Simulation summary

* Cu2 S3 Se1 Si1 Zn1 in Cm, no. 8: r²SCAN shifted to the HSE06 gap long-wavelength refractive index 2.56, ε_inf 6.53, n(589 nm) 2.73, birefringence in the long-wavelength limit 0.092, birefringence Δn at 589 nm 0.104, energy at which direct absorption first reaches 1 per micrometre 2.38 eV
* Cl11 Cs1 Zn5 in C2/m, no. 12: r²SCAN+rVV10 effective electron mass at 19° to the a* axis 0.40 m_e, electron effective mass along the b axis 0.44 m_e, electron mass 19° off the c-axis 0.48 m_e
* As4 Mn1 Rh3 Sr2 in P-4m2, no. 115: DFT-r2SCAN Rh–As nearest-neighbor distance 2.46 angstrom, Mn–As nearest-neighbor distance 2.58 angstrom, Sr–As nearest-neighbor distance 3.28 angstrom
* Br1 Cl5 Rb2 Tc1 in I4mm, no. 107: r²SCAN+rVV10 principal EFG component Vzz at the Rb site -0.53 ×10²¹ V/m², η of the EFG at Rb 0.14, Rb NQCC (absolute value) 1.70 MHz, highest Rb NQR frequency 0.853 MHz, principal EFG component Vzz at the Tc site 1.20 ×10²¹ V/m², η of the EFG at Tc 0.00
* Cl6 K1 Na2 Tl1 in R3, no. 146: r²SCAN+rVV10 mean K Bader volume 21.1 Å^3, mean Na Bader volume 9.3 Å^3, mean Tl Bader volume 17.9 Å^3, mean Cl Bader volume 34.7 Å^3
* Cu1 Pt3 Sn4 Y2 in P-4m2, no. 115: DFT-r2SCAN mean atomic volume 21.4 Å³ per atom
* B6 Ir9 Y2 in P6/mmm, no. 191: DFT-r2SCAN modulus of rigidity (G) 139 GPa, Young's modulus 352 GPa, Poisson's ratio σ 0.27, density ρ 14 g/cm^3, bulk modulus −V(∂P/∂V) 256 GPa, universal anisotropy index (5G_V/GR + KV/KR − 6) 0.10
* Au1 Ga4 Te7 in Pmn2_1, no. 31: r²SCAN+rVV10 mean Au Bader volume 32.2 Å^3, mean Ga Bader volume 17.9 Å^3, mean Te Bader volume 40.3 Å^3